compound & space group & method & average volume per atom [Å³/atom] \\
\hline
carbon diselenide & Cmce & HSE06+D3 & 32.9 \\